Simulation summary

[DFT-r2SCAN] rhombohedral GaInS₃ in R3c: ΔEf = -0.69 eV/atom